First-principles data

[PBE0-D3(BJ)] gas-phase reaction Pd(acnac)2 → Pd(acnac) + acnac, acnac: 4-methylamino-3-penten-2-onato: d_reactant(Pd-N), leaving ligand = 2.032 Å, d_reactant(Pd-O), leaving ligand = 1.982 Å, total bond order to the leaving ligand (Wiberg-Mayer analysis) = 0.83, atoms-in-molecules (AIM) charge on the leaving ligand in the reactant = -0.44 e, vertical electronic dissociation energy (unrelaxed fragments) = 439 kJ/mol